Simulation summary

crystal & space group & functional & volumetric mass density [g/cc] & energy above the convex hull of competing phases [meV per atom] & cohesion energy [eV atom⁻¹] \\
\hline
rhombohedral F3NU & R-3c, #167 & r²SCAN+rVV10 & 8.64 & 394 & 5.56 \\